r²SCANh gives trigonal LiGeSbTe₃ [P3m1] a total magnetic moment per atom of 0.00 Bohr magnetons per atom.
r2SCAN gives 3R-CuAlO₂ a calculated smallest direct band-gap energy E_g,dir of 2.87 eV.